First-principles data

* tetragonal sodium tetrahydroaluminate, point defect V_Na^{0}, 60-atom supercell: DFT-PBEsol net spin moment of the cell 0.999 μB, largest spin moment on one atom 0.052 μB
* KAlC2O6 [R-3], point defect V_Al^{0}, 40-atom supercell: DFT-r2SCAN net spin moment of the cell 3 μB, largest spin moment on one atom 0.219 μB
* rock-salt nickelous oxide, point defect Au_Ni, Au doping level: 6.25%: r²SCAN+rVV10 (remark: not the ground state) net spin moment of the cell 29 μB, largest spin moment on one atom 1.701 μB
* LiH3O2 [C2/m], point defect V_H^{0} (site 1 of 2), 48-atom supercell: r²SCAN+D3(BJ) net spin moment of the cell 1 μB
* K7NbAs4 [Pmn21], neutral K vacancy (11-fold site), 24-atom cell: DFT (LDA) net spin moment of the cell 0.912 μB, largest spin moment on one atom 0.054 μB
* UH2O4 [Cmce], point defect Pu_U, 1 out of 8: DFT-PBEsol net spin moment of the cell 2 μB
* Cu2ZnSiSe2Te2 [C2], point defect In_Zn, In doping level: 25%: DFT-PBEsol (remark: doubtful) net spin moment of the cell 0.287 μB, largest spin moment on one atom 0.047 μB
* Mg7BiTe8 [P-4m2], widely separated impurity pair: r²SCAN+D3(BJ)-ATM net spin moment of the cell 2 μB, largest spin moment on one atom 0.403 μB
* double perovskite caesium sodium bismuth chloride, point defect V_Cs^{0}, 30-atom supercell: r²SCAN+D4 net spin moment of the cell 1 μB, largest spin moment on one atom 0.063 μB
* BaMnS2O8 [P321], point defect O_i^{0}, 36-atom supercell: DFT-r2SCAN net spin moment of the cell 15 μB, largest spin moment on one atom 4.388 μB
* Sn3Ge12Si [P3m1], point defect F_i^{0}, 48-atom supercell: vdW-DF-cx (remark: doubtful) net spin moment of the cell 0.000 μB, largest spin moment on one atom 0.000 μB
* Ba4HfO6 [R-3c], point defect Ta_Hf, 1 out of 4: DFT-PBEsol net spin moment of the cell 1 μB, largest spin moment on one atom 0.081 μB
* Mn2CoAl [F-43m], point defect Nb_Co, 1 out of 8: r²SCAN+rVV10 (remark: doubtful) net spin moment of the cell 60 μB, largest spin moment on one atom 3.620 μB
* BaTiAs2O8 [P-3], point defect Sn_As, 1 out of 6: vdW-DF-cx net spin moment of the cell 0.999 μB, largest spin moment on one atom 0.488 μB
* Sn2GeSi3N8 [R3m], neutral Si vacancy, 28-atom cell: DFT-HSE06 net spin moment of the cell 4 μB, largest spin moment on one atom 0.613 μB
* zircon (ZrSiO4), point defect Rh_Zr, 1 out of 6: DFT-PBEsol (remark: doubtful: the moment doesn't fit the electron count, so bands are partly filled on this k-mesh) net spin moment of the cell 3.222 μB, largest spin moment on one atom 1.736 μB
* CsNa2TaS4 [I-42m], Pb substituting for Na, 1 in 8: TASK net spin moment of the cell 1 μB, largest spin moment on one atom 0.195 μB
* Na3Ca3AlP4 [P63mc], neutral P interstitial, 44-atom cell: DFT-PBEsol net spin moment of the cell 1 μB, largest spin moment on one atom 0.218 μB
* Pb5SnS3Se3 [P3m1], point defect Sb_S (site 1 of 3), 1 out of 9: DFT-PBEsol (remark: doubtful) net spin moment of the cell 0.445 μB, largest spin moment on one atom 0.082 μB
* RhCo7 [Fm-3m], point defect Mn_Rh, 1 out of 4: DFT-PBEsol (remark: doubtful: two programs disagree under PBEsol) net spin moment of the cell 48.76 μB, largest spin moment on one atom 2.076 μB
* Ba3HfSn2O9 [P-3m1], point defect Bi_Sn, Bi doping level: 25%: r²SCAN+D3(BJ)-ATM (remark: doubtful) net spin moment of the cell 0.440 μB, largest spin moment on one atom 0.077 μB
* Cu2InBS4 [I-4], point defect P_S, 1 out of 20: DFT-r2SCAN net spin moment of the cell 1 μB, largest spin moment on one atom 0.171 μB
* K3Ta2BiO9 [P-3m1], Zr substituting for Ta, 1 in 4: DFT-PBEsol (remark: doubtful) net spin moment of the cell 0.231 μB, largest spin moment on one atom 0.033 μB
* strontium oxyorthosilicate [P4/ncc], point defect Bi_Sr (6-fold site), 1 out of 12: r²SCAN+D3(BJ) net spin moment of the cell 1 μB, largest spin moment on one atom 0.210 μB